{"compound": "bare InAs(110) facet", "system": "reaction H2 → H* + H* (dissociative adsorption), lateral cell area of 1.57 nm²", "method": "r2SCAN+rVV10", "d(H–As) at the TS (bond formed) [angstrom]": 1.80, "d(H–In) at the TS (bond formed) [angstrom]": 1.87, "TS bond length of the H–H bond that is cleaved [angstrom]": 1.14, "lower bound on the imaginary frequency of the transition state [cm-1]": 1172}